Calculated properties

[PET-OMAD-S (machine-learned potential)] zirconium monosulfide (ZrS) (P4/nmm), (100)-oriented surface, 8.9 Å film: surface energy per unit area = 1.38 J m-2
[PBEsol] Ba2NiN2 (I4/mmm), (001) surface, 18.9 Å film: net magnetization = 0.39 μB/atom
[r2SCAN+SOC] Hf3B2Bi (P6_3/mmc), neutral B vacancy defect, 36-atom cell, from the pure elements (remark: doubtful: it includes the strain energy of another functional's geometry): formation energy E_f = 1.71 eV
[r2SCAN] Ba2CaTaO6 (C2/m): heat of formation = -3.09 eV atom⁻¹
[HISS] Pd7SnP2 (Fmmm), (110)-oriented surface, 7.9 Å film: calculated energy gap = 0.00 eV
[MACE-MPA-0 (machine-learned potential)] FeCo5Pd (R3m) (remark: without LO-TO splitting): top zone-centre optical mode = 236 cm-1
[HSE06] TiTaMoAl (P4mm), (110)-oriented surface, 6.9 Å film (remark: doubtful: it includes the strain energy of another functional's geometry): surface energy per unit area = 2.51 J m-2
[r2SCAN] MgY2 (Cmcm), (001) surface, 10.8 Å film: avg. NN distance r_NN = 3.288 Å, slab thickness between the outermost nuclei = 8.372 Å, minimum atomic pair distance r_min = 3.256 Å
[HSE06] MoNi3 (P6_3/mmc), (10-10)-oriented surface, 8.7 Å film: calculated energy gap = 0.00 eV
[HISS] CsMo3Te3, thin (10-10)-oriented layer, about 9 Å thick: calculated energy gap = 0.00 eV
[r2SCAN] La3Ir7Cu2 (C2/m), neutral Ir vacancy (7-fold site), 36-atom cell, from the pure elements: formation energy E_f = 1.68 eV
[r2SCAN+D4] Ga5Al7 (C2/m), neutral Ga vacancy defect (next to 8 Al and 4 Ga), 36-atom cell: DOS within ~0.4 eV of E_F = 0.380 states/eV per atom
[vdW-DF2] HgZn2SSe2 (Pm), Ga substituting for Zn (site 2 of 4), 1 in 8: ΔE_sub = 0.80 eV
[MACE-MPA-0 (machine-learned potential)] Ir3Rh3Pt (R-3): wavenumber of the lowest-lying optical phonon at the Brillouin zone centre (negative if imaginary) = 100.7 cm-1
[HSE06] Ti4V2C3N3 (P3m1), O substituting for N (site 2 of 3), 16.7% O: DOS within ~0.4 eV of E_F = 0.325 states/eV per atom
[PET-OMat-S (machine-learned potential)] CsAlC2O6 (R-3), neutral Ar interstitial, 40-atom cell, from the pure elements: formation energy E_f = 2.00 eV
[PBEsol] Cu2CoRhAl7 (C2): DOS within ~0.4 eV of E_F = 0.315 states/eV per atom, energy relative to the composition-weighted average of Cu2Co2Al7 and Cu2Rh2Al7 in their C2/m forms = 4.920 meV/atom
[PET-OMat-S (machine-learned potential)] RuN2 (Pnnm), W substituting for Ru, 1 in 8: ΔE_sub = -0.57 eV
[HSE06] ZrTa2N (P4/nmm), (100)-oriented surface, 6.6 Å film: work function Φ = 3.63 eV
[BEEF-vdW] In3AlNP3 (R3m), neutral Al vacancy defect (site 2 of 2), 48-atom cell, from the pure elements (remark: doubtful: it includes the strain energy of another functional's geometry): formation energy E_f = 2.79 eV
[PBEsol] Y6Ga2SeS11 (Cm): energy relative to the composition-weighted average of Y3GaS6 and Y3GaSe6 in their Cmc21 forms = -1.006 meV/atom
[PBEsol] LaPd8In2 (P-1), (010) surface, 12.3 Å film: DOS within ~0.2 eV of E_F = 0.433 states/eV per atom
[r2SCAN] AuAg3 (I4/mmm), Cu incorporated on the Au sublattice, 1 in 8: DOS within ~0.4 eV of E_F = 0.256 states/eV per atom
[HSE06] SrIn2I4 (C2/m), (100)-oriented surface, 18.2 Å film: electron affinity = 3.00 eV
[PBEsol] ZrTa2Ir9 (P4/mmm), neutral Ir vacancy defect (site 2 of 4), 24-atom cell, from the pure elements: formation energy E_f = 3.46 eV
[r2SCAN+D3(BJ)] CaMgLa4Zn6 (I4/mmm): DOS within ~0.4 eV of E_F = 0.754 states/eV per atom, energy relative to the composition-weighted average of CaLa2Zn3 and MgLa2Zn3 in their P4/mmm forms = -3.999 meV/atom
[SevenNet-0 (machine-learned potential)] LaY5Ir2O14 (C2/m): θ_D^el = 431.4 K
[PBEsol] AgCu6 (I4/mmm), Au incorporated on the Ag sublattice, 1 in 5: ΔE_sub = -0.30 eV
[PBEsol] Pb4SnSe2Te3 (C2/m) (remark: doubtful: it relaxed to a cell whose proportions differ from the given one's by over 8%): B_0 = 48 GPa
[PBEsol] Ga4Ta3NbO16 (C2): energy relative to the composition-weighted average of GaTaO4 and GaNbO4 in their P2/c forms = -0.148 meV/atom
[r2SCAN] Pd2Al (I4/mmm), (001)-oriented surface, 14.8 Å film: surface energy per unit area = 1.44 J m-2
[LDA] Mo10Si5P (C2): DOS within ~0.4 eV of E_F = 0.716 states/eV per atom